Calculated properties

With r2SCAN meta-GGA, we obtain for the (100) surface of LaCrAsO in P4/nmm (ending in LaCrAsO over LaCrAsO) a surface energy of 1.11 J/m2.

With r2SCAN meta-GGA, we obtain for the (100) surface of MgNb2O6 in P42/mnm (ending in 3 O over MgNb2) a surface energy of 1.03 J/m2.

With r²SCAN+U, we obtain for the (01-1) surface of Hf2MoO6 in P-1 (ending in O over O and Hf2MoO2) a surface energy of 0.95 J/m2.

With r2SCAN meta-GGA, we obtain for the (11-1) surface of GdB3O6 in C2/c (ending in B (out of BO) over half a plane of O, B, O (out of BO) and O) a surface energy of 1.05 J/m2.